r²SCAN predicts that the (001) facet of Al2 Fe1 Ir2 Ni1 Zr2 in P-4m2, tetragonal (terminated by ZrAl over FeIr) has a WF of 3.53 eV.

r²SCAN gives the (100) facet of Ag2 Mg1 Zn1 in Fm-3m, cubic (terminated by 2 Ag over MgZn) a WF of 4.17 eV.

r²SCAN predicts that the (110) facet of Ni1 Pt1 Sb4 in P2/m, monoclinic (terminated by 2 Sb over NiPt) has a WF of 4.80 eV.

r²SCAN predicts that the (10-11) facet of Al9 Sr5 in R-3m, rhombohedral (terminated by half a plane of Sr over Sr and Al) has a WF of 2.57 eV.

r²SCAN predicts that the (0001) facet of Ge3 La1 Ta1 in P6₃/mmc, hexagonal (terminated by LaGe₃ over Ta) has a WF of 3.62 eV.

r²SCAN predicts that the (101) facet of Fe8 Tb1 V4 in I4/mmm, tetragonal (terminated by V over 4 Fe) has a WF of 4.22 eV.

r²SCAN gives the (111) facet of Ni7 Pt1 in Fm-3m, cubic (terminated by 4 Ni over Ni₃Pt) a WF of 4.86 eV.

r²SCAN+rVV10 predicts that the (0001) facet of Bi1 In1 S2 in R-3m, rhombohedral (terminated by half a plane of S over Bi) has a WF of 5.68 eV.

r²SCAN predicts that the (201) surface of CuSbSe in Pnma (ending in Cu over Sb) has a WF of 4.52 eV.

r²SCAN predicts that the (010) facet of Pd4 Si1 in Cmmm, orthorhombic (terminated by 2 Pd over Si) has a WF of 4.80 eV.

r²SCAN predicts that the (011) facet of Er1 Rh3 Si2 in Imma, orthorhombic (terminated by Si over Si and 4 Rh) has a WF of 4.89 eV.

r²SCAN gives the (110) facet of Eu1 Sn3 in Pm-3m, cubic (terminated by EuSn over 2 Sn) a WF of 3.20 eV.